First-principles data

MACE-MPA-0 (machine-learned potential) run on yttrium tungsten hafnium nitride Y3WHf3N8 (R-3m, No. 166) finished: C44 = 121.7 GPa, maximum zone-centre vibrational frequency of the computational cell = 553.7 1/cm, Poisson's ratio (Voigt–Reuss–Hill average) = 0.246, polycrystalline longitudinal elastic wave velocity v_l = 6.248 km/s, transverse wave speed c_T in a polycrystalline solid = 3.626 km/s, Debye temperature Θ_D from the average sound velocity = 507.0 K